Computed values

ScGaAl<sub>2</sub>N<sub>4</sub> in P-42m, +3.6% equibiaxial strain in (001) by hybrid DFT (HSE06) -> theoretical smallest direct gap 4.411 eV
NbFeSb half-Heusler by GW (G₀W₀@PBE) -> theoretical smallest direct gap 0.854 eV
zinc-blende CdS in F-43m, +2.4% equibiaxial strain in (001) by DFT (PBEsol) -> theoretical smallest direct gap 0.874 eV; vs experimental value: unstrained CdS (sphalerite, F-43m): band gap = 2.42 eV (298 K)
defect chalcopyrite HgGa<sub>2</sub>Te<sub>4</sub> by DFT (r2SCAN) -> theoretical smallest direct gap 1.160 eV
zinc-blende BeS by GW (G₀W₀@PBE) -> theoretical smallest direct gap 7.234 eV
NaTaN<sub>2</sub> in R-3m, (11-20)-plane biaxial strain: -2.4%, cell clamped out of plane by DFT (r2SCAN) -> theoretical smallest direct gap 2.058 eV
Al2PSb in P-4m2, +1.5% uniaxial strain along [001] by hybrid DFT (HSE06) -> theoretical smallest direct gap 1.229 eV
cristobalite-type BPO<sub>4</sub> in I-4 by HSE06@PBE -> theoretical smallest direct gap 9.576 eV